Compound & Case & Functional & Remark & log10 k_r (reverse reaction, k_r in s⁻¹) at 250 °C & log10 of the reaction probability at 250 °C \\
\hline
a-Si3N4 slab terminated by NH2 (4.3 nm⁻²) and NH (4.3 nm⁻²) & reaction N-H* + Mo(NtBu)2(NMe2)2 → N-Mo(NtBu)2(NMe2)* + HNMe2 (Mo(NtBu)2(NMe2)2 = bis(tert-butylimido)bis(dimethylamido)molybdenum) at a full inhibitor layer of butanal (bound by butanal → C4H8O*; 0.9 per nm²), 1.16 nm² cell, gas at 10 Pa & transition-state theory on ωB97M-V//r2SCAN+rVV10 & not checked against measurements; its edge-sharing tetrahedra may be unusually reactive; one patch of a glass that a learned potential made; the slab has a lower form; with estimated vibrations & 6.3 & -4.8 \\